First-principles data

[GGA-PBEsol] Sc6GeSe2S3 (C2/m): average DOS within approximately ±0.4 eV of the Fermi level = 0.438 states/eV per atom, modulus of rigidity (Hill average) = 58.16 GPa, E_VRH = 145.3 GPa, ν (Hill average) = 0.249, longitudinal sound velocity vl (polycrystalline) = 6.233 km/s, isotropic aggregate VS = 3.603 km/s
[r2SCAN+rVV10] Pd2Ni12Ge7 (P-6), neutral Ni_{Ge} center (site 1 of 3), cell size N_atoms = 42: average DOS within approximately ±0.4 eV of the Fermi level = 0.543 states/eV per atom, degree of spin polarisation around EF = -16.53 %, net spin magnetisation per cell = 2.45 μB, largest single-site spin moment (m_max) = 0.968 μB
[GGA-PBEsol] A15 V3Pt (Pm-3n), Co substituting for V, 1 in 24: average DOS within approximately ±0.4 eV of the Fermi level = 1.203 states/eV per atom
[r2SCAN meta-GGA] MgHfNiCu (F-43m), Mn_{Cu} center, 1 out of 8: average DOS within approximately ±0.4 eV of the Fermi level = 0.630 states/eV per atom
[MS-PBEl] Zr5Pt3 (P6_3/mcm), Mo_{Zr} center (8-fold site), 1 out of 20: average DOS within approximately ±0.4 eV of the Fermi level = 0.920 states/eV per atom
[HISS] NbMoSe3Te (P-3m1), Sb_{Te} center, 1 out of 6: average DOS within approximately ±0.4 eV of the Fermi level = 0.316 states/eV per atom
[r2SCAN meta-GGA] W2Ru6Si3Ge (I4mm): average DOS within approximately ±0.4 eV of the Fermi level = 0.398 states/eV per atom, ΔH_mix relative to WRu3Si2 (P4/mmm) and WRu3Ge2 (P4/mmm) = 10.04 meV per atom
[DFT-LDA] Mg2Au4AgZn (P4/mmm): average DOS within approximately ±0.4 eV of the Fermi level = 0.277 states/eV per atom
[r2SCAN+SOC] Li3Ag2Cu (Amm2): average DOS within approximately ±0.4 eV of the Fermi level = 0.293 states/eV per atom
[GGA-PBEsol] BaLaTi2O6 (P4/mmm), neutral N_{i} center, cell size N_atoms = 30: average DOS within approximately ±0.4 eV of the Fermi level = 0.234 states/eV per atom
[MS-B86bl] Pd7Cu (Fm-3m): average DOS within approximately ±0.4 eV of the Fermi level = 1.346 states/eV per atom
[HSE12s] ordered Ti2ZnAl1.5Ga1.5 (Cm): average DOS within approximately ±0.4 eV of the Fermi level = 0.318 states/eV per atom, ΔH_mix relative to Ti2ZnAl3 (Cmmm) and Ti2ZnGa3 (Cmmm) = -6.432 meV per atom
[GFN1-xTB (tight binding)] TiMo3S7Se (Pm), Te_{S} center (site 6 of 7), 1 out of 28: average DOS within approximately ±0.4 eV of the Fermi level = 0.456 states/eV per atom
[HSE06 hybrid DFT] Ta5WTiC7 (R3m): average DOS within approximately ±0.4 eV of the Fermi level = 0.274 states/eV per atom
[HSE06 hybrid DFT] Mg2NiAg (Fm-3m), neutral V_{Ag} center, cell size N_atoms = 32: average DOS within approximately ±0.4 eV of the Fermi level = 0.331 states/eV per atom
[r2SCAN+D3(BJ)] ZrVSe4 (P2/m), As substituting for Se (next to 1 V and 2 Zr), 6.25% As: average DOS within approximately ±0.4 eV of the Fermi level = 0.449 states/eV per atom, degree of spin polarisation around EF = 57.15 %, net spin magnetisation per cell = 4.019 μB, largest single-site spin moment (m_max) = 1.497 μB
[HSEsol] Ti3B2 (P4/mbm), neutral V_{B} center, cell size N_atoms = 30: average DOS within approximately ±0.4 eV of the Fermi level = 0.768 states/eV per atom
[GGA-PBEsol] Au4Ag5InSn2 (P3m1), neutral Sn-on-In antisite, 48-atom cell: average DOS within approximately ±0.4 eV of the Fermi level = 0.297 states/eV per atom
[HSE12s] LaNi3Zn2 (P6/mmm): average DOS within approximately ±0.4 eV of the Fermi level = 0.372 states/eV per atom
[OFR2] Nb4Cr4CN3 (Amm2), O_{N} center (site 2 of 2), 1 out of 6: average DOS within approximately ±0.4 eV of the Fermi level = 0.389 states/eV per atom
[HSE06 hybrid DFT] NbVMo2 (Fm-3m), neutral Nb vacancy, 32-atom cell: average DOS within approximately ±0.4 eV of the Fermi level = 0.613 states/eV per atom
[GGA-PBEsol] Pt2Al3 (P-3m1), Ga_{Al} center (6-fold site), 1 out of 27: average DOS within approximately ±0.4 eV of the Fermi level = 0.197 states/eV per atom
[GGA-PBEsol] Ca2Rh3As (R-3m), Ag substituting for Rh, 1 in 12: average DOS within approximately ±0.4 eV of the Fermi level = 0.509 states/eV per atom
[mBEEF] TaFeSi (Pnma), W_{Ta} center, 1 out of 8: average DOS within approximately ±0.4 eV of the Fermi level = 0.633 states/eV per atom